{"formula": "Ni2Si", "sg": "Pnma, no. 62", "case": "C bound to the Si vacancy", "xc": "PBEsol on rescaled r2SCAN geometries", "remark": "not checked against measurements", "log10 of the vacancy-to-host-atom ratio at which half of the carbon is trapped at 100 °C": -21.8, "log10 of the vacancy-to-host-atom ratio at which half of the carbon is trapped at 400 °C": -12.5, "log10 of the vacancy-to-host-atom ratio at which half of the carbon is trapped at 800 °C": -8.2}
{"formula": "W", "sg": "Im-3m", "case": "C trapped at a vacancy", "xc": "r2SCAN", "remark": "not checked against measurements", "log10 of the vacancy-to-host-atom ratio at which half of the carbon is trapped at 100 °C": -28.9, "log10 of the vacancy-to-host-atom ratio at which half of the carbon is trapped at 400 °C": -16.2, "log10 of the vacancy-to-host-atom ratio at which half of the carbon is trapped at 800 °C": -10.3}